Formula  Space group  Case  Theory  Remark  Calculated band gap [eV]  experiment
NaAlSiO<sub>4</sub>  I-4, tetragonal  -  HSE06  -  6.63  -
MnCo<sub>2</sub>Ni<sub>9</sub>  P4/mmm, tetragonal  external pressure of 4 GPa  HSE06  -  0.00  -
Dy<sub>3</sub>Li<sub>3</sub>Si<sub>2</sub>Ge  P-62m, hexagonal  -  HSE06  -  0.00  -
lithium hexafluorostannate  R3, rhombohedral  -  HSEsol  -  7.98  -
Hf<sub>4</sub>Ag<sub>3</sub>AuCu<sub>16</sub>  P-43m, cubic  -  TM  -  0.00  -
Zr<sub>3</sub>VO  Cmcm, orthorhombic  spin polarization neglected  PBEsol  -  0.00  -
Ga2SbAs  Pmn21  -  M11  doubtful: a label or description may not fit the structure that was computed  4.03  GaAs0.5Sb0.5 (alloy, F-43m): band gap 0.81 eV
chalcopyrite silver indium disulfide  I-42d, tetragonal  -  r2SCAN  -  0.81  band gap 1.87 eV (tetragonal chalcopyrite)
ZrTeSe<sub>2</sub>  Pm, monoclinic  -  MS-B86bl  -  0.00  -
Hf2ZrSn2Se10  P-3m1  -1% biaxial strain in the (0001) plane  HSE06+D3  -  0.98  -
RhSbS  Pmn2<sub>1</sub>, orthorhombic  -  HSEsol  -  0.52  -
Zr<sub>3</sub>Ga<sub>4</sub>  Immm, orthorhombic  (001) biaxial strain, ε = -0.5%  r2SCAN  -  0.00  -